DFT results

We ran PBEsol on the Sn2HgBi2 (100) surface (P-1) (8.8 Å thick layer) and found that its WF is 4.29 eV.
We ran HSE06 on La3IrPt (C2/m) and found that its DOS within ~0.2 eV of EF is 0.545 states/eV per atom.